[r2SCAN meta-GGA] SmCoC2 (space group Amm2): bulk modulus = 174 GPa
[r2SCAN meta-GGA] triclinic LaNpO4(OH)2 (space group P-1): minimum O–H interatomic distance = 0.97 Å, minimum Np–O interatomic distance = 1.90 Å, minimum La–O interatomic distance = 2.40 Å
[r2SCAN+rVV10] KLiCu2Cl4 (space group I222): me* (DOS) = 0.65 m₀, effective conduction band density of states (300 K) = 1.3e+19 cm⁻³, E_CB2 − E_CB1 = 1.10 eV, effective hole mass = 1.2 m₀, hole density-of-states effective mass = 1.2 m₀, valence-band effective DOS at 300 K = 3.3e+19 cm⁻³
[r2SCAN meta-GGA] tetragonal TiTa2Nb5 intermetallic (space group I4/mmm): hyperbolic window width = 0.00 eV, mean interband ε″ (800–2500 nm) = 30